First-principles data

| Crystal | Method | Remark | Segregation energy from its most stable site in bulk Ir (negative if bound) [eV] |
|---|---|---|---|
| Zn diffusion along the Σ11 [1-10] symmetric tilt boundary with a (113) boundary plane in fcc Ir | PBEsol | the same calculation in r2SCAN missed its lab check | -0.26 |